Computed values

1. Sc-Zr-Ti-Ag compound Sc₂ZrTiAg₈ (I4/mmm): rVV10 (remark: doubtful: it includes the strain energy of another functional's geometry) energy relative to the composition-weighted average of ScTiAg₄ and ScZrAg₄ in their P4/mmm forms -1.314 meV atom⁻¹